The band of the Si-O stretch of O bonded to Hf and Si (one mode per cell) at the reacting site after the step O-H* + Hf(NEtMe)4 → O-Hf(NEtMe)3* + HNEtMe on hydroxylated α-cristobalite SiO₂(101) (single silanols, 4.9 OH/nm²) (1.6 nm² cell) was studied in rev-vdW-DF2 (remark: the product may have lower forms), where its avg. bond length (stretching bonds) equals 1.604 Å.